{"compound": "Hg2As3P", "space_group": "No. 7", "method": "r²SCAN", "effective mass of electrons [m0]": 0.23}
{"compound": "MgLuNO", "space_group": "Pmma", "method": "BEEF-vdW", "effective mass of electrons [m0]": 0.29}
{"compound": "Zn2Cd2SeTe3", "space_group": "No. 5", "method": "r²SCAN", "effective mass of electrons [m0]": 0.10}
{"compound": "ScSb3Se4S2", "space_group": "Pm", "method": "r2SCAN-L", "effective mass of electrons [m0]": 0.35}
{"compound": "Mg3Hg2Te5", "space_group": "No. 160", "method": "LDA", "effective mass of electrons [m0]": 0.05}
{"compound": "Sc2SnS4", "space_group": "C2/m", "method": "r²SCAN", "effective mass of electrons [m0]": 0.43}
{"compound": "K2Mg2SbP", "space_group": "No. 11", "system": "SL with (m, n) = (2, 2)", "method": "r²SCAN", "effective mass of electrons [m0]": 0.21}
{"compound": "gadolinium orthogallate", "space_group": "No. 12", "method": "HISS", "effective mass of electrons [m0]": 0.40}
{"compound": "CaTeO4", "space_group": "P2/c", "method": "AM05", "effective mass of electrons [m0]": 0.51}
{"compound": "Au2N2C2SO", "space_group": "Pm", "method": "optPBE-vdW", "effective mass of electrons [m0]": 0.83}
{"compound": "NaHHfF6", "space_group": "No. 1", "method": "HSE06", "effective mass of electrons [m0]": 0.61}
{"compound": "KNaCuAs", "space_group": "No. 40", "method": "r²SCAN", "effective mass of electrons [m0]": 0.53}
{"compound": "Li2CaOTe", "space_group": "P4/mmm", "method": "MS-PBEl", "effective mass of electrons [m0]": 0.34}
{"compound": "OsRuAs4", "space_group": "No. 10", "method": "OFR2", "remark": "doubtful", "effective mass of electrons [m0]": 0.35}
{"compound": "Au3TaS3Te", "space_group": "R3m", "method": "PBEsol", "effective mass of electrons [m0]": 0.23}
{"compound": "Cu2Al2SeSTe2", "space_group": "No. 5", "method": "HISS", "effective mass of electrons [m0]": 0.25}
{"compound": "CaPb2SnTe4", "space_group": "No. 123", "method": "optB88-vdW", "effective mass of electrons [m0]": 0.16}
{"compound": "Ag2BaSrSb2", "space_group": "No. 115", "method": "LDA", "effective mass of electrons [m0]": 0.07}
{"compound": "InScB2As4", "space_group": "No. 121", "method": "r²SCAN", "remark": "doubtful: the gap is so narrow that the bands may be inverted", "effective mass of electrons [m0]": 0.22}
{"compound": "PbSiS4", "space_group": "No. 82", "method": "TASK", "effective mass of electrons [m0]": 0.72}
{"compound": "LiCdPSe4", "space_group": "No. 82", "method": "r²SCAN", "effective mass of electrons [m0]": 1.16}
{"compound": "Rb2SeF4Br2", "space_group": "No. 139", "method": "vdW-DF3-opt2", "remark": "doubtful", "effective mass of electrons [m0]": 0.51}
{"compound": "InGa2Al2As5", "space_group": "R3m", "method": "optB86b-vdW", "effective mass of electrons [m0]": 0.04}
{"compound": "YSc3S8", "space_group": "P1", "method": "r²SCAN", "effective mass of electrons [m0]": 0.49}
{"compound": "silver thioarsenate", "space_group": "No. 121", "method": "HISS", "effective mass of electrons [m0]": 0.23}
{"compound": "Ag2CuPSe4", "space_group": "No. 82", "method": "r²SCAN", "effective mass of electrons [m0]": 0.10}
{"compound": "Mg3Ge2CN6", "space_group": "No. 12", "method": "LDA", "remark": "doubtful", "effective mass of electrons [m0]": 0.56}
{"compound": "BeAg2TiS4", "space_group": "No. 121", "method": "MS1", "effective mass of electrons [m0]": 2.49}
{"compound": "KRb3Cl4F4", "space_group": "No. 38", "method": "WC", "effective mass of electrons [m0]": 1.61}
{"compound": "H2InF5", "space_group": "P1", "method": "r2SCAN+D3(BJ)", "effective mass of electrons [m0]": 0.59}
{"compound": "Cs3LaLu2S6", "space_group": "No. 8", "method": "r²SCAN", "remark": "doubtful", "effective mass of electrons [m0]": 0.57}
{"compound": "Na2HOCl", "space_group": "P21/m", "method": "PBEsol", "effective mass of electrons [m0]": 0.42}